First-principles data

Compound; Symmetry; Method; Remark; E_f [eV atom⁻¹]
CaCuGa6; P4/mmm; BLYP; doubtful: it includes the strain energy of another functional's geometry; -0.17